First-principles data

[AM05] HfZr3CN3 in #38, uniaxial [001] strain of -3.6%, laterally clamped: average DOS within approximately ±0.2 eV of the Fermi level = 0.250 states/eV per atom
[revPBE] Ni7Au in #225, lattice fixed to that of CuNi7: average DOS within approximately ±0.2 eV of the Fermi level = 1.528 states/eV per atom, spin polarization around the Fermi energy = -79.69 %, highest spin magnetic moment among all atomic sites = 0.685 μ_B
[r2SCAN] 2H-metallic silver: average DOS within approximately ±0.2 eV of the Fermi level = 0.265 states/eV per atom, average v_F = 13.79 10⁵ m/s
[WC+SOC] Ti2HfMoC4 in #12, +2.4% [010] uniaxial strain: average DOS within approximately ±0.2 eV of the Fermi level = 0.336 states/eV per atom
[PBE] gamma-titanium monoaluminide: average DOS within approximately ±0.2 eV of the Fermi level = 0.918 states/eV per atom, average v_F = 3.637 10⁵ m/s, Voigt–Reuss–Hill shear modulus = 69.97 GPa, polycrystalline Young's modulus (Hill) = 174.2 GPa, elastic tensor component C11 = 197.1 GPa, elastic tensor component C12 = 60.32 GPa [experiment: TiAl (γ, P4/mmm): shear modulus = 75.7 GPa (298 K), Young's modulus = 170 GPa (approximate value)]
[LDA] InGa2AsSb2 in P3m1, +1.5% shear strain between [0001] and [1-100]: average DOS within approximately ±0.2 eV of the Fermi level = 0.077 states/eV per atom, E_strained − E_unstrained = 0.530 meV/atom, shear stress σ_s = 0.405 GPa
[rev-vdW-DF2] SbB3N4 in Pmm2, on the lattice of AlB3N4: average DOS within approximately ±0.2 eV of the Fermi level = 0.353 states/eV per atom
[PBE+D3(BJ)] NbPtS2Se2 in #10, lattice fixed to that of VPtS2Se2: average DOS within approximately ±0.2 eV of the Fermi level = 0.660 states/eV per atom